Relaxed structures from a DFT study of interstitial H near the interface of HfO2 on Ge(001)

They can include metastable forms and reference structures, such as a clean host or a free molecule. Learned potentials proposed many of the starting structures, and made any amorphous part.

A periodic cell (Ge88H5Hf37O86, charge +1), relaxed in r2SCAN:
216
Lattice="11.3521 0 0 0 11.3521 0 -0.0988 -0.4446 27.7928" pbc="T T T"
H 5.831 10.836 0.217
Ge 11.074 8.865 0.398
Ge 0.417 2.488 0.478
Ge 8.187 5.51 0.521
Ge 5.879 7.918 0.479
Ge 2.709 0.058 0.604
Ge 8.776 0.079 0.63
Ge 5.144 3.229 0.676
Ge 3.349 5.018 0.661
Ge 6.767 10.137 1.242
Ge 9.827 7.072 1.631
Ge 1.32 9.914 1.947
Ge 4.209 1.399 1.988
Ge 1.492 4.125 1.958
Ge 4.238 6.896 1.971
Ge 10.128 1.437 2.058
Ge 6.966 4.099 2.051
Ge 11.302 5.632 3.178
Ge 5.693 11.245 3.24
Ge 2.791 8.427 3.257
Ge 8.525 2.755 3.364
Ge 8.569 8.327 3.355
Ge 2.782 2.705 3.482
Ge 5.663 5.588 3.478
Ge 0.029 11.272 3.492
Ge 7.107 1.27 4.716
Ge 9.927 4.237 4.721
Ge 1.379 6.99 4.667
Ge 4.253 9.844 4.686
Ge 4.227 4.143 4.826
Ge 7.086 7.044 4.802
Ge 9.882 9.83 4.767
Ge 1.418 1.323 4.913
Ge -0.007 8.373 6.15
Ge 5.688 2.7 6.158
Ge 11.319 2.795 6.209
Ge 2.789 5.592 6.155
Ge 8.537 5.61 6.208
Ge 5.643 8.456 6.187
Ge 2.879 11.232 6.219
Ge 8.484 11.249 6.192
Ge 4.288 1.324 7.622
Ge 9.889 1.346 7.594
Ge 1.404 4.205 7.61
Ge 7.073 4.159 7.567
Ge 4.196 7.014 7.571
Ge 9.931 7.028 7.626
Ge 1.396 9.815 7.57
Ge 7.075 9.856 7.613
Ge -0.024 -0.108 8.976
Ge 2.845 2.766 9.005
Ge 8.503 2.78 9.023
Ge -0.003 5.597 9.049
Ge 5.623 5.574 8.968
Ge 2.781 8.395 9.023
Ge 8.517 8.467 9.041
Ge 5.685 -0.092 9.052
Ge 1.397 1.319 10.348
Ge 7.057 7.003 10.346
Ge 7.102 1.354 10.437
Ge 9.952 4.167 10.446
Ge 4.214 9.827 10.39
Ge 4.225 4.199 10.461
Ge 1.353 7.032 10.496
Ge 9.945 9.877 10.501
Ge 2.791 -0.09 11.77
Ge 0.028 2.678 11.835
Ge 5.669 2.749 11.843
Ge 8.518 5.66 11.771
Ge 5.617 8.374 11.773
Ge 8.572 0.02 11.9
Ge 2.73 5.563 11.897
Ge -0.012 8.459 11.997
Ge 7.271 4.077 13.144
Ge 7.039 9.902 13.076
Ge 4.149 1.356 13.178
Ge 4.182 6.971 13.243
Ge 1.31 4.141 13.323
Ge 1.47 9.923 13.35
Ge 10.037 1.34 13.427
Ge 9.885 6.988 13.372
Ge 5.88 5.625 14.31
Ge 5.499 -0.183 14.448
Ge 9.108 3.282 14.622
Ge 10.802 5.088 14.572
Ge 8.173 8.349 14.552
Ge 3.175 8.727 14.638
Ge 2.614 2.541 14.69
O 6.75 7.205 14.698
Ge 0.262 0.081 14.924
O 4.372 9.994 15.232
O 1.473 1.343 15.53
H 6.315 0.475 15.573
O 5.822 5.18 16.018
H 11.252 5.332 16.001
O 3.553 2.858 16.102
O 2.561 8.453 16.227
O 8.694 2.987 16.318
O 2.978 5.631 16.349
O 7.973 8.798 16.253
O 10.861 10.796 16.342
O 8.44 5.911 16.662
Hf 6.55 7.096 16.862
O -0.017 7.905 17.016
O 4.93 8.054 17.178
O 4.299 0.529 17.332
Hf 1.803 6.894 17.428
O 8.056 0.481 17.486
O 5.757 3.011 17.506
Hf 7.467 4.159 17.474
Hf 3.96 4.397 17.541
O 2.052 10.636 17.529
Hf 3.992 9.796 17.567
Hf 2.398 1.294 17.741
O 0.229 5.633 17.912
Hf 6.182 1.087 17.963
Hf 0.222 9.702 18.049
O 2.173 3.322 18.085
Hf 9.799 6.708 18.189
Hf 8.143 9.808 18.158
O 6.077 10.263 18.191
O 5.807 5.609 18.36
Hf 9.709 1.538 18.505
O 7.576 7.692 18.521
O 0.471 1.194 18.579
O 9.83 8.607 18.839
O 2.775 5.665 18.887
O 1.846 8.322 18.891
O 9.831 10.885 18.851
O 8.008 2.694 18.974
O 10.432 3.465 18.959
O 8.291 5.239 18.965
Hf 0.879 4.259 19.283
O 3.928 9.878 19.577
O 2.859 1.109 19.757
O 5.729 0.956 19.861
O 4.221 3.747 19.856
Hf 6.754 6.423 19.935
O 0.572 10.21 20.061
O 7.722 10.167 20.13
O 10.208 6.126 20.167
Hf 9.043 4.013 20.461
O 5.943 8.151 20.51
O 10.058 1.371 20.605
Hf 5.72 10.229 20.579
Hf 0.967 0.85 20.678
O 1.239 2.873 20.815
Hf 3.382 5.423 20.843
Hf 2.398 9.091 20.752
Hf 4.409 2.078 20.892
O 1.226 5.441 21.006
Hf 9.554 10.381 20.961
O 7.829 5.423 21.335
O 3.329 7.348 21.324
O 5.347 5.767 21.469
O 10.439 3.927 21.905
Hf 10.958 6.74 21.926
O 9.524 8.565 21.901
O 4.163 9.539 22.039
O 2.005 10.833 21.991
O 8.048 3.002 22.052
O 0.883 8.311 22.127
O 5.421 0.312 22.224
O 10.893 -0.145 22.357
O 8.355 0.129 22.352
Hf 5.147 7.749 22.399
O 3.203 1.739 22.474
O 5.33 3.133 22.491
O 3.03 4.389 22.532
Hf 1.001 3.895 22.616
Hf 9.66 1.833 22.721
O 6.74 9.205 22.73
Hf 6.763 4.481 22.765
Hf 3.642 -0.134 23.296
O 0.355 2.04 23.359
O 9.522 6.437 23.353
O 6.756 6.684 23.373
Hf 0.596 9.865 23.444
O 0.624 5.724 23.525
Hf 8.371 8.201 23.648
Hf 6.798 -0.194 23.734
Hf 3.847 3.194 23.966
O 4.578 7.471 24.32
O 2.431 9.851 24.296
O 9.573 3.408 24.421
O 10.324 9.056 24.433
O 9.29 0.978 24.588
O 4.995 10.416 24.626
O 6.719 1.614 24.745
O 1.858 3.69 24.66
O 7.391 4.524 24.727
O 4.886 4.707 24.777
O 3.097 1.391 24.918
O 7.967 9.888 24.902
O 0.297 -0.144 25.125
Hf 9.375 5.382 25.056
Hf 1.125 1.724 25.211
Hf 6.07 6.287 25.277
Hf 1.437 5.724 25.437
O 8.114 6.992 25.469
Hf 8.263 2.446 25.613
Hf 3.665 8.857 25.55
Hf 9.72 10.641 25.569
O 2.16 7.521 25.692
O 10.994 5.74 26.175
O 11.199 2.471 26.649
O 5.191 7.747 26.648
O 2.602 4.946 26.913
H 0.287 8.044 26.875
O 8.566 0.652 26.969
O 8.642 4.104 26.957
H 5.516 2.368 27.063
O 3.347 9.938 27.23
O 1.575 0.883 27.607
O 6.699 6.023 27.613
O 9.871 9.805 27.582

A periodic cell (Ge88H5Hf37O86, charge -1), relaxed in r2SCAN:
216
Lattice="11.3521 0 0 0 11.3521 0 -0.0988 -0.4446 27.7928" pbc="T T T"
Ge 6.397 7.796 0.339
Ge 8.101 5.35 0.417
Ge 10.973 8.845 0.436
Ge 0.491 2.526 0.452
Ge 2.713 0.031 0.631
Ge 3.4 5.133 0.643
Ge 8.71 0.14 0.678
Ge 5.106 3.27 0.727
H 5.702 9.831 1.035
Ge 9.639 7.063 1.568
Ge 4.386 7.104 1.79
Ge 1.497 4.242 1.903
Ge 1.278 9.907 1.946
Ge 6.978 10.16 1.871
Ge 4.167 1.438 2.009
Ge 10.133 1.512 2.019
Ge 6.927 4.105 2.111
Ge 11.238 5.722 3.1
Ge 2.819 8.438 3.201
Ge 8.351 8.503 3.183
Ge 5.661 0.14 3.419
Ge 2.729 2.787 3.446
Ge 8.537 2.81 3.397
Ge 5.597 5.691 3.42
Ge -0.012 -0.037 3.468
Ge 1.351 7.061 4.628
Ge 9.928 4.329 4.715
Ge 4.208 9.925 4.685
Ge 9.81 9.866 4.714
Ge 4.197 4.222 4.792
Ge 7.034 7.117 4.766
Ge 1.377 1.388 4.888
Ge 7.099 1.439 4.852
Ge 2.743 5.655 6.12
Ge 11.293 8.464 6.094
Ge 2.833 -0.051 6.209
Ge 8.466 -0.053 6.193
Ge 5.652 2.854 6.212
Ge 11.291 2.862 6.197
Ge 8.487 5.714 6.163
Ge 5.608 8.525 6.165
Ge 4.165 7.07 7.546
Ge 4.266 1.388 7.616
Ge 9.868 1.403 7.588
Ge 1.389 4.261 7.61
Ge 7.063 4.277 7.594
Ge 9.916 7.093 7.605
Ge 1.355 9.87 7.551
Ge 7.052 9.905 7.615
Ge 5.668 -0.035 9.044
Ge 11.3 -0.05 8.966
Ge 2.828 2.823 9.002
Ge 8.469 2.84 9.006
Ge 5.597 5.667 8.979
Ge 11.315 5.661 9.027
Ge 2.747 8.451 8.989
Ge 8.503 8.518 9.034
Ge 1.378 1.367 10.341
Ge 7.095 1.405 10.444
Ge 9.929 4.212 10.434
Ge 7.041 7.069 10.364
Ge 4.195 9.86 10.367
Ge 4.219 4.252 10.464
Ge 1.337 7.082 10.486
Ge 9.929 9.934 10.503
Ge 2.768 -0.064 11.733
Ge 0.005 2.731 11.816
Ge 8.486 5.686 11.766
Ge 5.602 8.438 11.777
Ge 8.568 0.073 11.915
Ge 5.659 2.793 11.85
Ge 2.71 5.612 11.883
Ge -0.023 8.514 11.991
Ge 4.119 1.369 13.142
Ge 7.031 9.956 13.099
Ge 7.253 4.115 13.188
Ge 4.165 7.015 13.237
Ge 1.299 4.173 13.309
Ge 9.869 7.024 13.339
Ge 1.466 9.982 13.363
Ge 10.057 1.396 13.451
Ge 5.842 5.668 14.323
Ge 5.473 -0.137 14.453
Ge 10.801 5.14 14.548
Ge 8.169 8.37 14.536
Ge 2.646 2.596 14.647
Ge 9.121 3.326 14.648
Ge 3.169 8.768 14.63
O 6.739 7.241 14.732
Ge 0.312 0.168 14.963
O 4.392 10.005 15.265
H 6.264 0.569 15.57
O 1.565 1.399 15.6
O 3.809 3.123 15.792
O 5.79 5.25 16.045
H 11.251 5.425 15.967
O 2.57 8.476 16.227
O 2.969 5.696 16.287
O 8.049 8.786 16.262
O 8.768 3.01 16.362
O 10.91 10.875 16.392
O 8.437 5.911 16.696
Hf 6.584 7.107 16.885
O -0.03 7.951 17.078
O 4.916 7.995 17.261
O 4.266 0.576 17.365
Hf 4.032 4.431 17.391
Hf 1.832 6.915 17.424
O 8.081 0.524 17.505
O 5.827 3.007 17.473
Hf 7.526 4.162 17.523
Hf 4.04 9.773 17.574
O 2.072 10.586 17.568
Hf 6.172 1.079 17.948
Hf 2.356 1.214 17.873
O 2.266 3.271 17.903
O 0.268 5.654 17.914
O 6.111 10.269 17.986
Hf 0.237 9.741 18.087
Hf 8.153 9.848 18.12
Hf 9.829 6.758 18.221
O 5.882 5.586 18.392
Hf 9.717 1.574 18.538
O 7.629 7.7 18.537
O 0.461 1.194 18.651
O 2.842 5.62 18.806
O 10.494 3.504 18.937
O 1.884 8.306 18.921
O 9.829 10.927 18.908
O 8.056 2.723 19.031
O 8.364 5.244 19.008
O 9.852 8.664 18.961
Hf 0.996 4.211 19.169
O 4.003 9.851 19.605
O 2.826 1.032 19.847
O 4.226 3.665 19.81
O 5.744 0.873 19.859
Hf 6.82 6.413 19.962
O 10.249 6.207 20.138
O 7.696 10.101 20.084
O 0.622 10.226 20.082
Hf 9.161 4.039 20.497
O 5.954 8.106 20.543
O 10.097 1.533 20.67
Hf 5.745 10.178 20.693
Hf 0.912 0.842 20.833
O 1.244 2.869 20.752
Hf 3.444 5.376 20.774
Hf 2.418 9.058 20.772
Hf 4.421 2.018 20.866
O 1.326 5.4 20.902
Hf 9.548 10.148 20.926
O 3.355 7.3 21.302
O 7.872 5.391 21.371
O 5.389 5.715 21.468
O 10.537 4.325 21.941
Hf 10.986 6.608 21.948
O 9.458 8.402 21.914
O 8.161 2.988 22.076
O 0.865 8.279 22.116
O 4.143 9.472 22.087
O 1.979 10.79 22.092
O 10.828 -0.287 22.311
O 8.322 0.001 22.266
O 5.442 0.225 22.278
O 5.392 3.028 22.415
O 3.107 4.286 22.439
Hf 5.141 7.675 22.435
O 3.237 1.656 22.469
Hf 1.067 3.892 22.541
Hf 9.584 1.645 22.721
O 6.726 9.144 22.743
Hf 6.761 4.421 22.76
O 0.348 1.964 23.164
Hf 3.653 -0.215 23.363
O 6.791 6.623 23.396
O 0.863 5.755 23.486
O 9.62 6.362 23.461
Hf 0.612 9.788 23.477
Hf 8.377 8.065 23.698
Hf 6.841 -0.274 23.785
Hf 3.888 3.088 23.906
O 4.548 7.366 24.332
O 9.608 3.182 24.435
O 2.434 9.762 24.379
O 8.996 0.767 24.533
O 10.321 8.988 24.458
O 1.881 3.604 24.552
O 4.974 4.626 24.571
O 6.539 1.576 24.715
O 7.445 4.367 24.699
O 5.023 10.33 24.661
O 3.068 1.303 24.901
O 7.935 9.715 24.947
O 0.183 -0.127 25.066
Hf 1.103 1.703 25.123
Hf 9.419 5.215 25.091
Hf 6.075 6.175 25.295
Hf 1.539 5.682 25.425
O 8.148 6.814 25.515
Hf 8.132 2.369 25.568
Hf 3.747 8.787 25.642
Hf 9.66 10.54 25.601
O 2.244 7.454 25.851
O 11.08 5.605 26.119
O -0.043 2.475 26.597
O 5.394 7.735 26.614
O 2.755 4.78 26.79
O 8.713 3.916 26.937
H 0.161 8.056 26.889
O 8.451 0.611 26.95
H 5.512 2.414 27.119
O 3.414 9.943 27.259
O 6.52 5.561 27.356
O 1.584 0.843 27.604
O 9.769 9.813 27.618

A periodic cell (Ge88H5Hf37O86, charge -1), relaxed in r2SCAN:
216
Lattice="11.3521 0 0 0 11.3521 0 -0.0988 -0.4446 27.7928" pbc="T T T"
Ge 11.027 8.864 0.393
Ge 0.333 2.416 0.485
Ge 8.166 5.516 0.496
Ge 5.833 7.882 0.453
Ge 2.689 0.052 0.596
Ge 8.465 11.297 0.556
Ge 5.117 3.259 0.665
Ge 3.275 4.993 0.686
Ge 9.844 7.046 1.639
Ge 4.204 1.409 1.941
Ge 1.435 4.058 1.948
Ge 4.184 6.869 1.937
Ge 1.287 9.915 1.939
Ge 9.983 1.304 1.953
Ge 6.955 4.105 2.041
Ge 6.746 9.484 2.114
H 5.778 8.585 3.043
Ge 11.306 5.625 3.14
Ge 2.779 8.436 3.244
Ge 5.645 -0.007 3.286
Ge 8.552 2.758 3.319
Ge 8.571 8.372 3.305
Ge -0.007 -0.047 3.455
Ge 2.778 2.694 3.46
Ge 5.658 5.613 3.456
Ge 7.109 1.339 4.721
Ge 9.922 4.247 4.706
Ge 1.367 7 4.655
Ge 4.223 9.881 4.691
Ge 4.231 4.149 4.803
Ge 7.118 7.038 4.791
Ge 9.915 9.826 4.764
Ge 1.401 1.319 4.897
Ge 2.785 5.601 6.124
Ge -0.016 8.394 6.142
Ge 5.651 8.469 6.139
Ge 8.478 -0.099 6.151
Ge 5.684 2.732 6.168
Ge 11.312 2.806 6.182
Ge 8.505 5.607 6.193
Ge 2.837 11.23 6.224
Ge 4.209 7.024 7.539
Ge 4.279 1.323 7.606
Ge 9.885 1.342 7.57
Ge 1.408 4.21 7.593
Ge 7.084 4.162 7.586
Ge 9.929 7.016 7.611
Ge 1.387 9.8 7.585
Ge 7.075 9.861 7.59
Ge 5.686 -0.091 9.029
Ge 11.316 -0.106 8.962
Ge 2.846 2.773 8.984
Ge 8.502 2.771 9.012
Ge -0.006 5.603 9.023
Ge 5.627 5.593 8.952
Ge 2.793 8.397 9.006
Ge 8.521 8.471 9.011
Ge 1.399 1.319 10.331
Ge 7.063 7.017 10.333
Ge 7.106 1.346 10.428
Ge 4.232 4.207 10.444
Ge 9.962 4.162 10.432
Ge 4.223 9.823 10.38
Ge 1.363 7.027 10.479
Ge 9.942 9.877 10.489
Ge 2.796 -0.087 11.746
Ge 8.526 5.664 11.742
Ge 0.033 2.678 11.819
Ge 5.676 2.756 11.822
Ge 5.627 8.381 11.761
Ge 8.574 0.02 11.888
Ge 2.737 5.567 11.879
Ge -0.002 8.462 11.972
Ge 7.28 4.087 13.13
Ge 7.048 9.906 13.072
Ge 4.153 1.361 13.163
Ge 4.191 6.972 13.233
Ge 1.322 4.139 13.309
Ge 9.891 6.993 13.345
Ge 1.477 9.93 13.339
Ge 10.044 1.342 13.42
Ge 5.892 5.633 14.296
Ge 5.506 -0.176 14.433
Ge 10.811 5.092 14.54
Ge 8.188 8.355 14.536
Ge 9.117 3.289 14.6
Ge 3.185 8.735 14.618
Ge 2.622 2.544 14.677
O 6.761 7.215 14.697
Ge 0.265 0.086 14.91
O 4.388 9.996 15.231
O 1.48 1.346 15.529
H 6.315 0.49 15.563
O 5.841 5.187 16.011
H 11.258 5.345 15.967
O 3.554 2.851 16.104
O 2.586 8.454 16.218
O 7.987 8.803 16.245
O 8.704 3.001 16.304
O 2.999 5.629 16.34
O 10.877 10.798 16.341
O 8.458 5.921 16.657
Hf 6.569 7.104 16.849
O 0.013 7.906 17
O 4.943 8.046 17.192
O 4.315 0.534 17.326
Hf 1.829 6.898 17.415
O 8.08 0.488 17.481
O 5.774 3.013 17.493
Hf 7.485 4.166 17.461
Hf 3.98 4.397 17.531
Hf 4.009 9.798 17.55
O 2.072 10.642 17.517
Hf 2.416 1.302 17.719
Hf 6.2 1.088 17.948
O 0.254 5.639 17.906
Hf 0.243 9.705 18.034
O 2.194 3.327 18.088
Hf 8.165 9.812 18.145
Hf 9.822 6.707 18.174
O 6.097 10.269 18.166
O 5.828 5.609 18.355
Hf 9.728 1.543 18.503
O 7.593 7.7 18.513
O 0.488 1.203 18.566
O 9.849 8.61 18.803
O 10.451 3.474 18.95
O 2.802 5.67 18.876
O 1.869 8.324 18.88
O 9.848 10.89 18.86
O 8.027 2.703 18.964
O 8.313 5.246 18.954
Hf 0.898 4.265 19.277
O 3.947 9.888 19.563
O 2.877 1.12 19.746
O 5.746 0.961 19.846
O 4.244 3.751 19.853
Hf 6.772 6.434 19.924
O 0.609 10.217 20.04
O 7.732 10.172 20.116
O 10.23 6.139 20.158
Hf 9.063 4.024 20.453
O 5.954 8.159 20.495
O 10.073 1.387 20.597
Hf 5.732 10.237 20.573
Hf 0.985 0.854 20.665
Hf 2.416 9.102 20.742
O 1.249 2.877 20.809
Hf 3.402 5.43 20.834
Hf 4.428 2.081 20.891
O 1.248 5.447 20.991
Hf 9.552 10.407 20.968
O 7.853 5.442 21.322
O 3.346 7.356 21.312
O 5.366 5.775 21.459
O 10.457 3.943 21.9
Hf 10.982 6.745 21.924
O 9.54 8.584 21.89
O 8.061 3.019 22.028
O 4.179 9.552 22.027
O 2.024 10.844 21.979
O 0.899 8.322 22.115
O 5.431 0.328 22.21
O 10.917 -0.131 22.341
O 8.365 0.153 22.336
Hf 5.164 7.762 22.392
O 3.212 1.751 22.465
O 5.346 3.14 22.494
O 3.048 4.393 22.519
Hf 1.022 3.899 22.614
Hf 9.675 1.857 22.73
Hf 6.778 4.497 22.748
O 6.754 9.225 22.71
Hf 3.652 -0.119 23.292
O 9.547 6.444 23.348
O 0.364 2.056 23.371
O 6.772 6.713 23.351
Hf 0.606 9.877 23.441
O 0.662 5.734 23.503
Hf 8.39 8.208 23.643
Hf 6.812 -0.188 23.73
Hf 3.859 3.208 23.97
O 4.584 7.482 24.301
O 2.448 9.86 24.282
O 9.555 3.405 24.404
O 10.344 9.061 24.424
O 9.336 0.968 24.57
O 1.872 3.694 24.65
O 5.014 10.433 24.608
O 6.755 1.614 24.741
O 7.378 4.571 24.693
O 4.871 4.728 24.781
O 3.115 1.398 24.911
O 7.992 9.901 24.882
O 0.318 -0.146 25.121
Hf 9.364 5.376 25.055
Hf 1.135 1.726 25.233
Hf 6.084 6.302 25.266
Hf 1.453 5.73 25.438
O 8.132 7.013 25.448
Hf 8.308 2.39 25.646
Hf 3.68 8.869 25.553
Hf 9.742 10.636 25.597
O 2.191 7.525 25.691
O 10.999 5.736 26.141
O 11.176 2.452 26.636
O 5.252 7.816 26.608
O 8.584 0.666 26.937
O 8.639 4.113 26.923
O 2.565 4.934 26.914
H 0.27 8.045 26.887
H 5.491 2.408 27.047
O 3.372 9.957 27.219
O 6.669 5.993 27.538
O 1.554 0.875 27.581
O 9.814 9.773 27.562

A periodic cell (Ge88H5Hf37O86, charge -1), relaxed in r2SCAN:
216
Lattice="11.3521 0 0 0 11.3521 0 -0.0988 -0.4446 27.7928" pbc="T T T"
Ge 11.117 8.831 0.449
Ge 0.344 2.522 0.471
Ge 8.184 5.528 0.52
Ge 5.927 7.951 0.489
Ge 2.66 0.134 0.554
Ge 5.163 3.315 0.647
Ge 8.815 0.009 0.672
Ge 3.342 5.064 0.684
Ge 9.859 7.046 1.671
Ge 7.205 9.749 1.666
H 4.36 9.949 1.827
Ge 4.202 1.463 1.869
Ge 1.497 4.121 1.959
Ge 4.245 6.945 1.972
Ge 1.345 9.942 1.96
Ge 10.091 1.466 2.083
Ge 6.982 4.118 2.07
Ge 5.314 10.845 2.76
Ge 11.295 5.606 3.166
Ge 2.76 8.411 3.3
Ge 8.549 8.428 3.269
Ge 8.451 2.706 3.436
Ge 2.821 2.71 3.46
Ge 5.665 5.622 3.475
Ge 0.025 11.29 3.492
Ge 6.92 1.107 4.568
Ge 9.911 4.218 4.708
Ge 1.349 6.97 4.677
Ge 4.228 9.82 4.725
Ge 4.258 4.15 4.836
Ge 7.116 7.073 4.78
Ge 9.892 9.848 4.789
Ge 1.441 1.333 4.898
Ge 8.451 -0.038 6.125
Ge 5.75 2.683 6.109
Ge 2.796 5.599 6.142
Ge -0.015 8.403 6.14
Ge 2.892 -0.099 6.227
Ge 11.328 2.803 6.191
Ge 8.525 5.635 6.176
Ge 5.679 8.473 6.184
Ge 7.088 4.164 7.547
Ge 9.896 1.335 7.569
Ge 4.32 1.358 7.606
Ge 1.421 4.206 7.606
Ge 4.22 7.022 7.556
Ge 9.941 7.028 7.619
Ge 1.414 9.812 7.568
Ge 7.12 9.884 7.598
Ge -0.013 -0.103 8.959
Ge 5.705 -0.083 9.028
Ge 2.864 2.773 8.994
Ge 8.518 2.79 8.993
Ge 0.005 5.608 9.027
Ge 5.645 5.585 8.95
Ge 2.805 8.407 9.009
Ge 8.536 8.477 9.025
Ge 1.415 1.32 10.337
Ge 7.073 7.017 10.336
Ge 7.124 1.362 10.421
Ge 9.971 4.168 10.433
Ge 4.239 9.835 10.382
Ge 4.248 4.211 10.451
Ge 1.374 7.033 10.483
Ge 9.965 9.882 10.493
Ge 8.538 5.669 11.747
Ge 2.812 -0.082 11.756
Ge 0.042 2.681 11.819
Ge 5.692 2.76 11.828
Ge 5.637 8.385 11.763
Ge 8.588 0.028 11.884
Ge 2.75 5.573 11.883
Ge 0.01 8.464 11.981
Ge 7.293 4.092 13.135
Ge 7.06 9.912 13.074
Ge 4.169 1.365 13.174
Ge 4.202 6.978 13.239
Ge 1.333 4.141 13.31
Ge 1.49 9.932 13.345
Ge 10.053 1.346 13.423
Ge 9.902 6.997 13.355
Ge 5.904 5.636 14.3
Ge 5.518 -0.175 14.443
Ge 10.822 5.093 14.545
Ge 8.196 8.361 14.545
Ge 9.127 3.29 14.608
Ge 3.193 8.737 14.629
Ge 2.63 2.545 14.686
O 6.769 7.22 14.706
Ge 0.272 0.087 14.912
O 4.392 10.002 15.242
O 1.486 1.346 15.536
H 6.324 0.484 15.58
O 5.853 5.19 16.017
H 11.269 5.347 15.971
O 3.54 2.85 16.128
O 2.588 8.459 16.23
O 8.709 3.006 16.314
O 7.99 8.809 16.256
O 10.883 10.799 16.345
O 3.002 5.633 16.358
O 8.461 5.928 16.669
Hf 6.57 7.108 16.856
O 0.009 7.909 17.013
O 4.95 8.058 17.198
O 4.317 0.54 17.342
Hf 1.826 6.902 17.427
O 8.077 0.49 17.49
O 5.77 3.02 17.506
Hf 7.483 4.171 17.463
O 2.072 10.649 17.533
Hf 3.977 4.401 17.55
Hf 4.01 9.806 17.557
Hf 2.417 1.311 17.724
O 0.251 5.643 17.919
Hf 6.202 1.098 17.967
Hf 0.24 9.71 18.04
O 2.192 3.333 18.113
Hf 9.818 6.711 18.185
Hf 8.161 9.815 18.156
O 6.097 10.275 18.19
O 5.818 5.615 18.363
Hf 9.723 1.546 18.51
O 7.591 7.702 18.526
O 0.486 1.209 18.576
O 9.846 8.614 18.821
O 2.799 5.676 18.895
O 1.865 8.328 18.89
O 9.847 10.893 18.86
O 8.018 2.699 18.97
O 10.443 3.475 18.963
O 8.304 5.244 18.964
Hf 0.888 4.271 19.292
O 3.945 9.889 19.572
O 2.876 1.129 19.759
O 5.743 0.967 19.865
O 4.243 3.757 19.88
Hf 6.765 6.434 19.932
O 0.594 10.219 20.051
O 7.736 10.184 20.134
O 10.224 6.135 20.166
Hf 9.052 4.02 20.463
O 5.952 8.161 20.508
O 10.062 1.385 20.609
Hf 5.732 10.241 20.581
Hf 0.985 0.86 20.668
Hf 2.415 9.104 20.747
O 1.239 2.88 20.827
Hf 4.425 2.085 20.912
Hf 3.393 5.432 20.854
O 1.239 5.449 21.006
Hf 9.563 10.403 20.97
O 7.845 5.442 21.331
O 3.342 7.36 21.328
O 5.359 5.778 21.476
O 10.445 3.946 21.914
Hf 10.971 6.741 21.931
O 9.532 8.579 21.896
O 8.048 3.016 22.036
O 4.181 9.559 22.032
O 2.021 10.846 21.98
O 0.892 8.316 22.109
O 5.429 0.337 22.228
O 10.914 -0.134 22.351
O 8.371 0.152 22.371
Hf 5.158 7.766 22.403
O 3.203 1.755 22.48
O 5.334 3.147 22.53
O 3.032 4.402 22.546
Hf 1.004 3.896 22.63
Hf 9.658 1.845 22.747
O 6.748 9.23 22.717
Hf 6.774 4.501 22.764
Hf 3.648 -0.116 23.301
O 0.345 2.056 23.389
O 9.531 6.436 23.355
O 6.763 6.717 23.365
Hf 0.613 9.868 23.435
O 0.648 5.735 23.515
Hf 8.376 8.201 23.64
Hf 6.803 -0.193 23.748
Hf 3.837 3.219 23.994
O 4.592 7.49 24.322
O 2.458 9.834 24.255
O 9.518 3.403 24.409
O 10.352 9.037 24.422
O 9.38 0.959 24.624
O 5.011 10.444 24.623
O 1.846 3.693 24.678
O 7.355 4.595 24.71
O 6.809 1.602 24.777
O 4.842 4.734 24.827
O 3.088 1.399 24.921
O 7.996 9.89 24.884
O 0.333 -0.172 25.119
Hf 9.341 5.386 25.068
Hf 1.108 1.714 25.252
Hf 6.068 6.308 25.292
Hf 1.435 5.732 25.447
O 8.122 7.023 25.464
Hf 3.665 8.869 25.567
Hf 9.756 10.595 25.589
Hf 8.352 2.377 25.69
O 2.176 7.526 25.69
O 10.98 5.737 26.15
O 11.079 2.466 26.626
O 5.221 7.82 26.662
O 8.63 4.115 26.941
O 2.553 4.963 26.937
H 0.339 8.015 26.93
O 8.553 0.564 26.991
H 5.547 2.476 27.03
O 3.271 10.04 27.134
O 1.479 0.923 27.527
O 6.685 6.017 27.574
O 9.923 9.776 27.581
